## α-quartz SiO2(0001) with 9.7 geminal silanols per nm², Si atom (in Cl5Si2; bonded to 3 Cl and Si) of the adsorbed product of the step O-H* + Si2Cl6 → O-Si(SiCl3)Cl2* + HCl (SiCl3 = trichlorosilyl), coverage 0.70 per nm²
r²SCAN+rVV10 results
remark: the product may have lower forms
smallest bond length d(Si–Cl): 2.03 Å
longest Si-Cl bond distance: 2.05 Å
interatomic distance between bonded Si atoms: 2.34 Å
height z (z = 0 at the top heavy atom of the adsorbate-free surface): 3.0 Å